Simulation summary

Compound; Case; Method; Remark; Initial-state Zn 1s core-level binding energy shift relative to the Zn average in the defect-free film [eV]; Initial-state Zn 1s core-level shift (CLS) from the same atom's binding energy in the pristine structure [eV]
amorphous InGaZnO4 of low density (5.24 g/cm³); "Zn atom (bonded to 4 O; 2.19 Å from the defect) at an O vacancy holding two H (charge +2; as one H on metal and a hydroxyl; the missing O was bonded to 2 In and 2 Zn; nearest metals In at 2.0 Å, In at 2.2 Å, Zn at 2.2 Å, Zn at 2.3 Å and Ga at 3.4 Å)"; r2SCAN; "not checked against measurements; a learned potential made the glass; without the cell's charged background, about 0.2 eV higher per unit of positive charge; with the core hole its sign may differ"; 0.31; 0.38